First-principles data

rhombohedral Cl<sub>2</sub>GeLa<sub>2</sub> (R-3m); rev-vdW-DF2; cell volume per atom: 30.4 Å^3/atom
CsGa6 (Pm-3m); vdW-DF2; formation energy per atom: -0.07 eV per atom
rock salt CaO; r2SCAN+rVV10; median photon energy of the optical transitions: 9.564 eV
trigonal ordered HfSe<sub>0.5</sub>S<sub>0.5</sub> (P-3m1); r2SCAN+rVV10; cell volume per atom: 17.9 Å^3/atom